- CoCuAl₅ (Cm, #8): HISS+SOC computed band gap E_g 0.00 eV
- KReCl₆ (R3̄, #148): MS-B86bl computed band gap E_g 0.00 eV